DFT results

When MgK4P2 in R-3m is calculated with LAK, the density is 1.60 g/cm³ and the energy above competing phases is 64 meV/atom.
When ZnPd2Mn in Pmma is calculated with DFT (r2SCAN), the shear modulus is 52 GPa and the Young's modulus is 140 GPa.
When MgHfZn2 in I4/mmm is calculated with DFT (r2SCAN), the volume is 17 Å³ per atom.
When WPdCa2O6(101) surface in P21/c is calculated with DFT (r2SCAN), the surface energy is 0.9 J/m².
When CrTa17N9 in P1 is calculated with DFT (r2SCAN), the volume is 13 Å³ per atom.
We ran DFT (r2SCAN) on Al2RhNi(103) surface in P4/mmm (no spin) and found that its work function is 4.5 eV.
When the (221) surface of Nb3Ni in Pm-3n (no spin) is calculated with DFT (r2SCAN), the work function is 3.8 eV.
When V2ScGe in P4/mmm is calculated with DFT (r2SCAN), the formation energy is -0.5 eV per atom.
When CdOI2 in P-3 is calculated with r2SCAN+rVV10, the density is 5.54 g/cm³, the energy above competing phases is 58 meV/atom and the cohesive energy is 2.40 eV/atom.
We ran DFT (r2SCAN) on isokite (CaMgPO4F) and found that its shear modulus is 46 GPa and its Young's modulus is 121 GPa.
When FeCrAs in P-62m is calculated with DFT (r2SCAN), the density is 6.97 g/cm³, the energy above competing phases is 127 meV/atom, the cohesive energy is 3.82 eV/atom and the states at Fermi level is 0.70 per eV per atom.
We ran hybrid DFT (HSE06) on NbTa2O8 in C2 and found that its calculated least direct gap is 4.29 eV.
When Sb2SiS6 in Fdd2 is calculated with r2SCAN+rVV10, the formation energy is -0.4 eV per atom.
We ran DFT (r2SCAN) on Fe7Al in R-3m and found that its largest atomic moment is 2.80 μB, its magnetisation is 2.20 T, its size of the spin polarisation at Fermi level is 41 % and its lead of parallel spins over the best other order is 144 meV per magnetic atom.
When MoMn3N4 in Pmn21 is calculated with DFT (r2SCAN), the formation energy is -0.6 eV per atom.
We ran DFT (r2SCAN) on AlNi2Co7 in P4/mmm (remark: the magnetic order is undecided) and found that its magnetic moment is 0.0 μB per atom.
When Pt3Ni2 in C2/m is calculated with DFT (r2SCAN), the volume is 14 Å³ per atom.
We ran r2SCAN+U+rVV10 on FeBi2O5 in P1 and found that its volume is 13 Å³ per atom.
When Be3N2(111) surface in Ia-3 is calculated with DFT (r2SCAN), the ionization energy is 4.8 eV.
We ran rev-vdW-DF2 on Cs2BaTiS5 in P21 and found that its magnetic moment is 0.0 μB per atom.
When Al5Mo(11-20) surface in P6322 is calculated with DFT (r2SCAN), the surface energy is 1.5 J/m².
We ran r2SCAN+U on ordered La2W1.5Mo0.5O7 in C2/m and found that its shear modulus is 81 GPa and its Young's modulus is 213 GPa.
We ran DFT (r2SCAN) on Ti2MoFe4Sn in P4/mmm and found that its volume is 14 Å³ per atom.
We ran r2SCAN+rVV10 on NbAsO3 in P-1 and found that its density is 4.66 g/cm³, its energy above competing phases is 46 meV/atom and its cohesive energy is 5.90 eV/atom.
We ran r2SCAN+rVV10 on Mo3GaN5 in P21/m and found that its volume is 11 Å³ per atom.
We ran DFT (r2SCAN) on GaPd2As(101) surface in Pmn21 and found that its surface energy is 0.9 J/m².
We ran DFT (PBEsol) on Heusler Pd2TiSn in Fm-3m and found that its formation energy is -0.6 eV per atom.
When Ni6Y3N in C2/m is calculated with DFT (r2SCAN), the volume is 15 Å³ per atom.
We ran DFT (r2SCAN) on the (0001) surface of CuBS2 in P63/m and found that its ionization energy is 5.5 eV.
When SnHgCs2 in Cmcm is calculated with DFT (r2SCAN), the formation energy is -0.4 eV per atom.
We ran DFT (r2SCAN) on TaGd2O5 in Pnma and found that its magnetic moment is 0.0 μB per atom.
We ran DFT (r2SCAN) on Ti2In2O7 in C2/m and found that its density is 4.82 g/cm³, its energy above competing phases is 33 meV/atom and its cohesive energy is 5.72 eV/atom.